* α-aluminum(III) oxide, N substitutional on O next to Cu at an interstitial site (N_O–Cuᵢ), charge +3, spin 3/2, about C1 symmetry, nucleus: Cu with 5 O at 1.91 to 1.98 Å, 1 N at 1.93 Å and 1 Al at 2.28 Å, part of the defect, 1.93 Å from the atom with the most spin: r2SCAN on HSE06 geometries (remark: transition-metal guests' couplings missed their lab check; the orbital term is left out, and may be large) dipolar ⁶³Cu hyperfine coupling A_dip (A∥ = A_iso + 2A_dip) -10.1 MHz
* aluminium nitride, Ti substitutional on Al next to an Y substitutional on Al (Ti_Al–Y_Al), charge -1, spin 1, about Cs symmetry, nucleus: Y with 5 N at 2.12 to 2.80 Å, part of the defect, 3.11 Å from the atom with the most spin: r2SCAN on HSE06 geometries (remark: hardly checked against measurements for such a metal; the isotropic part lacks core polarization) isotropic hyperfine constant a of yttrium-89 2.32 MHz, ⁸⁹Y uniaxial hyperfine constant (A∥ − a_iso)/2 -0.44 MHz
* gaseous ZrCl3(OAc), name: (acetato)trichlorozirconium: binary-encounter-Bethe (BEB) theory on G0W0 levels//ωB97X-D3(BJ) (remark: not checked against measurements) maximum total ionisation cross section by electron impact 21.4 Å², electron energy at the ionization cross section maximum 77 eV
* rhodium aluminide in Pm3̄m, Li substitutional on Al (Li_Al), chemical potentials bounded by the elemental phases or spontaneous vacancy formation, competing compounds not considered: optB86b-vdW on r2SCAN geometries (remark: not checked against measurements; may not be converged with the cell's size) dissolution energy of Li from bulk Li (Rh-rich) -1.61 eV, dissolution energy of Li from bulk Li (Al-rich) 0.12 eV
* non-crystalline In–Ga–Zn oxide with [In]:[Ga]:[Zn] = 1:3:6, O atom (bonded to 2 Ga and 1 Zn; to 2 Ga and 2 Zn without the defect; 2.47 Å from the defect) at an O vacancy (charge 0; the missing O was bonded to 1 Ga and 3 Zn; nearest metals Ga at 1.6 Å, Zn at 1.6 Å, Zn at 2.1 Å, Zn at 2.4 Å and Ga at 3.4 Å): r²SCAN (remark: not checked against measurements; a learned potential made the glass; with the core hole its sign may differ) O 1s binding energy shift without final-state effects, relative to the O average in the defect-free film -0.14 eV, initial-state ΔBE(O 1s) vs. the same atom without the defect -0.10 eV
* pre-reaction complex of the gas-phase ligand exchange ReCl₅ + BH₃ → ReHCl₄ + BH₂Cl, triplet state: ωB97X-D3(BJ) distance between the B and Cl atoms that become bonded in the reaction 2.22 Å, boron-chlorine bond order from Mayer analysis for the bond that the reaction forms 0.42
* 4H-carborundum, vanadium substitutional on Si next to the C self-interstitial, 4H polytype, charge +2, Cs symmetry, atom: the defect's C, with 2 C and 1 V as neighbours: r²SCAN (remark: further local modes may be missing) highest single-atom vibrational wavenumber with all other atoms frozen 1125 1/cm, middle principal Einstein frequency of the atom with the rest of the lattice held fixed 748 1/cm, Einstein wavenumber along the softest principal axis (all other atoms fixed) 403 1/cm
* bilayer of SnSSe (Se-Sn-S from the bottom) on GaSe midway between AbbA BaC and AbbA CbA stacking, stacking sequence read from the bottom up, capital letters denote anions, lattice-matched by strain: LDA (remark: not checked against measurements) total energy minus that of the AbbA BaC structure 15.55 meV per unit cell, vertical distance between the nearest atomic planes of adjacent layers 3.136 Å, electrostatic potential offset between vacuum plateaus (top minus bottom) -374.3 mV
* vacancy-compensated Lu-doped Pca2₁ ZrO₂, Lu on 6.25% of cation sites and vacancies on 1.56% of O sites, (111)-oriented film at 0% epitaxial strain, biaxial, one Zr₃₀Lu₂O₆₃ special quasirandom structure, uniform switching through the t-phase: LDA (remark: not checked against measurements) ΔE_sw (switching barrier) 27.4 meV per formula unit, end-point energy difference of the switching path (final minus initial) at fixed dopant arrangement 7.7 meV per formula unit, half the switched polarization along c 51.2 μC/cm²
* bare wurtzite ZnO(10-10), surface Zn atom (bonded to 3 O, and to C of the adsorbate; 0.3 Å above the adsorbate-free surface's top heavy atom) beside the adsorbed product of the step GaMe3 → GaMe2* + Me*, coverage 0.75 per nm²: PBEsol ΔSCF on r2SCAN+rVV10 geometries (remark: its lab check passed, but had no case like this; the product may have lower forms) Zn 2p3/2 CLS relative to the substrate component -0.19 eV
* gallium monoarsenide in F4̄3m, substitutional Be on the Ga site at the As core of the vacancy Frank partial, b = 1/3⟨111⟩, line direction ⟨110⟩, stacking fault on (111), lowest-energy core structure found, one defect per 16.0 Å of dislocation line: HSE06 on r2SCAN geometries (remark: the same calculation in r2SCAN missed its lab check in Si; includes the potential of a charged line, which depends on the cell) dislocation binding energy for a Fermi level 0.26 eV above the valence band maximum, positive if attractive 0.76 eV, dislocation binding energy for a Fermi level 1.22 eV above the valence band maximum, positive if attractive 0.05 eV
* silicon (111) surface, initially bare with a (2×2) adatom and rest-atom structure, with 1.3 × 10¹⁴ I atoms/cm² adsorbed, reaction I(g) → I(surface), 1.53 nm² surface cell: r2SCAN+rVV10 (remark: this method missed its lab check on metals; a rebuilt layer, which a real surface needn't reach) ΔE_r averaged over coverage from 0 to this value -3.19 eV
* gas-phase formation of SiH₂(OCH₃)₂ and HCl from SiH₂ClOCH₃ and CH₃OH by protonolysis: ωB97X-D3(BJ) R_Si–Cl (reacting bond in reactant 1) 2.06 Å, Si–Cl Mayer bond order in the first reactant (reacting bond) 1.13, Hirshfeld charge of Si in the first reactant 0.41 e, r(H-O) for the reacting bond of reactant 2 0.96 Å, H–O Mayer bond order in the second reactant (reacting bond) 0.98
* Ru(CH2CHCH2)2(cod) adsorbed on Ru(0001) precovered with 1.9 CH2CHCH2 per nm², 1.59 nm² cell, cod: 1,5-cyclooctadiene: rev-vdW-DF2 smallest bond length between C of the adsorbate and Ru of the surface 2.27 Å, smallest bond length between H of the adsorbate and Ru of the surface 1.99 Å, length of the longest Ru-C bond within the adsorbed species 2.32 Å, maximum C–C bond distance in the adsorbate 1.54 Å, length of the longest C-H bond within the adsorbed species 1.15 Å
* indium zinc oxide (amorphous, 5 In per 1 Zn), In atom (bonded to 5 O; 2.98 Å from the defect) at an O vacancy holding two H (charge 0; as two H on metals; the missing O was bonded to 2 In and 1 Zn; nearest metals Zn at 1.9 Å, In at 2.2 Å, In at 2.4 Å, Zn at 3.2 Å and In at 3.4 Å): r²SCAN (remark: such values missed their lab check, which had only other elements; a learned potential made the glass; the structure isn't a minimum in HSE06) ¹¹⁵In quadrupole coupling C_Q (eQV_zz/h) 269 MHz, electric field gradient asymmetry parameter 0.41
* SiO₂(101) (α-cristobalite, single SiOH: 4.9 nm⁻²), Fe atom (in C4FeO4; bonded to 4 C, and to O of the surface) of the adsorbed product of the step Fe(CO)5 → Fe(CO)4* + CO, adsorbed at an areal density of 0.61/nm²: r2SCAN+rVV10 (remark: the product may have lower forms) shortest Fe–C bond length 1.74 Å, distance from Fe to its farthest bonded C neighbor 1.80 Å, Fe–O bond length to the surface 2.13 Å, height relative to the topmost heavy atom of the surface before adsorption 1.4 Å
* zinc-blende InP in F-43m, S on P's site next to interstitial H, charge 0, C3v symmetry, local vibrational mode: the highest of 4 found about its light atoms, mainly a stretch of In-H: PBEsol at r2SCAN's lattice (remark: the structure may be metastable in r2SCAN; rough, as the stretch pulls hard on its neighbours) vibrational wavenumber in the harmonic approximation using a cell with 64 sites and a single k point 1272 1/cm
* C grain-boundary diffusion in the Σ = 11 (113)[11̄0] symmetric tilt GB of FCC Cu: RPBE (remark: the same calculation in r2SCAN missed its lab check) Q = E_f + E_m along [11̄0] (E_f = 0 if no defect must form) 1.11 eV, Q = E_f + E_m along [332̄] (E_f = 0 if no defect must form) 1.21 eV, activation energy in the easiest direction minus the bulk value 0.05 eV, ΔQ + E_seg for the direction of lowest activation energy, with ΔQ = Q_gb − Q_bulk -0.49 eV
* cleavage of the Si–Ge bond by aqueous NH₂O⁻ in the Si(OH)₃-GeH₃ cluster model of SiGe, with 3 extra explicit water molecules and 1 M etchant, via an associative route: PBE0-D3(BJ)/SMD//B3LYP-D4 (remark: this method missed its lab check) Gibbs free energy of the product complex relative to the separated reactants at 25 °C -88.4 kJ/mol
* wurtzite GaN in P63mc, Zn on Ga's site next to a vacancy of N, charge +1, spin 1/2, about Cs symmetry, nucleus: Ga with 4 N at 1.93 to 1.98 Å, 3.08 Å from the atom with the most spin, mean of 2 alike: PBEsol on HSE06 geometries (remark: this charge is never the stable one; rough, as it's sensitive to the k-mesh; the isotropic part lacks core polarization) ⁶⁹Ga isotropic hyperfine coupling 38.3 MHz, dipolar hyperfine coupling T(⁶⁹Ga) (A∥ = A_iso + 2T) 1.89 MHz
* clean RuAl(110), surface Al atom (bonded to 6 Ru and 4 Al, and to 2 C and Co of the adsorbate; 0.2 Å below the adsorbate-free surface's top heavy atom) beside intact adsorbed dicobalt hexacarbonyl tert-butylacetylene, adsorbed at an areal density of 1.00/nm²: r2SCAN ΔSCF on r2SCAN+rVV10 geometries (remark: its lab check passed, but had no case like this; partly dissociated, with a bond stretched by over 18%; its calibration, in a metal, may not carry over; at best metastable, as a reacted form is lower) Al 2p3/2 core-level binding energy relative to E_F (calibrated against one experimental peak) 72.25 eV
* one Ne atom on free-standing graphene with a trivacancy: HSE06-D3(BJ) on r2SCAN+rVV10 geometries (remark: r2SCAN+rVV10 missed its lab check on the few such cases measured; partly strain, at r2SCAN+rVV10's lattice constant) energy at the top of the permeation barrier, measured from the gas-phase level 2.85 eV
* non-crystalline In–Ga–Zn oxide with [In]:[Ga]:[Zn] = 2:1:1, In atom (bonded to 6 O; 3.12 Å from the defect) at interstitial H (charge +1; as a hydroxyl; nearest metals In at 2.5 Å, In at 2.5 Å, Ga at 2.5 Å, Ga at 2.5 Å and In at 2.9 Å): LAK on r2SCAN geometries (remark: such values missed their lab check, which had only other elements; a learned potential made the glass) ¹¹⁵In quadrupole coupling C_Q (eQV_zz/h) -179 MHz
* the gas-phase dissociation PtCp(OH) → Pt(OH) + Cp: CCSD(T)//ωB97X-D3(BJ) (remark: not checked against measurements) bond dissociation energy (BDE) at 0 K 3.60 eV
* amorphous In-Ga-Zn oxide (In:Ga:Zn = 2:3:1), Ga atom (bonded to 4 O; 3.10 Å from the defect) at interstitial H (charge -1; as H on metal; nearest metals Ga at 1.6 Å, In at 2.0 Å, Zn at 3.0 Å, Ga at 3.1 Å and In at 3.5 Å): LAK on r2SCAN geometries (remark: such values missed their lab check; a learned potential made the glass; usually not the lowest form at this charge; includes a lasting rearrangement of the glass) quadrupole interaction constant C_Q of the ⁷¹Ga nucleus 11.2 MHz
* CoYGe₂ in Cmcm: RPBE + Boltzmann transport (remark: the same calculation in r2SCAN missed its lab check) ρ_ph along the a axis at 373 K 27.5 μΩ-cm, ρ_b(373 K), phonon-limited 90.4 μΩ-cm, ρ_c(373 K), phonon-limited 21.7 μΩ-cm, ρ_ph,avg at 373 K (average over directions) 32.1 μΩ-cm
* [Sr(C₃H₂O₄)(H₂O)₇] in water, square antiprismatic, singlet, ligand bound by 1 carboxyl O; ligand, in any protonation state: malonate: B3LYP-D4/C-PCM with 12 explicit outer waters Sr–O(ligand carboxyl) bond distance (mean) 2.541 Å, d_avg(Sr–OH₂) 2.669 Å, n_HB donated to outer-shell waters 10, number of hydrogen bonds accepted from outer-sphere water molecules 8
* amorphous In-Ga oxide (In:Ga = 1:5), O atom (bonded to 1 In and 2 Ga at 1.83 to 2.12 Å) (the lower in coupling of 2 such), defect-free, quenched sample 7: LAK on r2SCAN geometries (remark: such values missed their lab check; a learned potential made the glass) ¹⁷O C_Q 4.74 MHz
* 4H-SiC (P63mc) with O on 2.78% of the Si sites (1.3×10²¹ cm⁻³), periodic array of neutral dopants, site beside 4 C (hexagonal), at the undoped r2SCAN lattice, site symmetry m, no spin-orbit coupling: LAK on r2SCAN geometries (remark: not checked against measurements; another form is close in energy, and other methods may prefer it) theoretical mean energy of the second-lowest minority-spin in-gap impurity band relative to the VBM 2.81 eV, theoretical E_min − E_VBM of the second-lowest minority-spin in-gap impurity band 2.53 eV, theoretical E_top − E_VBM of the second-lowest minority-spin impurity band in the gap 3.15 eV, occupation of the second-lowest minority-spin in-gap impurity band 0.0 %, O share of the second-lowest minority-spin impurity band in the gap 10 %, share of the second-lowest minority-spin intragap impurity band carried by the host atoms adjacent to the O dopant 51 %
* Mo in Im-3m, La on Mo's site: RPBE on r2SCAN geometries (remark: not checked against measurements) solution energy of La relative to bulk La 3.00 eV
* O vacancy in a-InGaZnO₄ (quench rate 3 K/ps), 168-atom model no. 2: HISS + transition-state theory with r2SCAN prefactors (remark: a learned potential made the glass; not checked against measurements; corrected for the glass's own relaxation) base-10 logarithm of the defect diffusivity in cm²/s at 100 °C, Fermi energy at the conduction band edge, with trapping at charge 0 -23.8
* monoclinic ZrO2 in P21/c, vanadium (V, which isn't a vacancy) on Zr's site, charge -1, spin 1, about C1 symmetry, nucleus: O with 3 Zr at 2.13 to 2.26 Å and 1 V at 2.19 Å, 2.19 Å from the atom with the most spin: r2SCAN on HSE06 geometries (remark: in a test radical the isotropic part was over 25% off the all-electron value) isotropic hyperfine interaction with the oxygen-17 nucleus 0.57 MHz, ¹⁷O anisotropic hfi parameter (A∥ − a)/2 1.04 MHz